Computed values

Compound, Case, Theory, Remark, Result
amorphous SiO2 with 4.1 OH per nm², "etch step (*O)3Si(OH) + HF(g) + HF(g) → (*O)2SiF(OH) + *OH + HF(g) (HF breaking the Si-O back bond, with a second HF as the proton's relay), at a site where one Si atom starts bonded to O at 1.60, O at 1.63, O at 1.64, O at 1.64 Å, 1.45 nm² cell", transition-state theory on r2SCAN+rVV10, "this method missed its lab check on barriers; one patch of a glass that a learned potential made; one site of one small amorphous model; the surface is metastable, as it has a lower form", "log10 of the surface reaction rate constant in s⁻¹ at 25 °C, from the adsorbed state -4.1; log10 of the surface reaction rate constant in s⁻¹ at 250 °C, from the adsorbed state 2.8; log10 of the surface reaction rate constant in s⁻¹ at 600 °C, from the adsorbed state 6.3"
"unpassivated, adsorbate-free Si(001) surface, 2×1", "reaction Ge2H6(g) → GeH3* + GeH3* (dissociative adsorption; the two halves go to facing atoms of two dimer rows) at whichever two nearby dimer atoms give the lowest path (bare Si and bare Si), in-plane supercell area 2.36 nm²", transition-state theory on r2SCAN+rVV10, "this method missed its lab check on barriers; a state with two lone dangling bonds may have a lower, spin-polarized form", "log10 of the surface reaction rate constant in s⁻¹, starting from the adsorbed state, at 800 °C 9.7; log10 of the surface reaction rate constant in s⁻¹, starting from the adsorbed state, at 1000 °C 10.2"
"otherwise H-covered Si(001)-2×1, with its top two layers of Ge", "reaction Cl* + H* → HCl(g) (recombinative desorption) at the two atoms of one dimer (Ge-Cl and Ge-H), in-plane supercell area 2.36 nm²", transition-state theory on HSE06-D3(BJ)//r2SCAN+rVV10 with a ωB97M-V cluster correction, r2SCAN+rVV10 missed its lab check on barriers; the products lie above the transition state, "log₁₀ of the first-order rate constant for barrier crossing at 400 °C, in s⁻¹ -1.5; log₁₀ of the first-order rate constant for barrier crossing at 600 °C, in s⁻¹ 1.9; log₁₀ of the first-order rate constant for barrier crossing at 800 °C, in s⁻¹ 4.0; log₁₀ of the first-order rate constant for barrier crossing at 1000 °C, in s⁻¹ 5.5"